Calculations on AuS2I in C2221 with r2SCAN+D3(BJ) yield a formation energy of -0.2 eV/atom.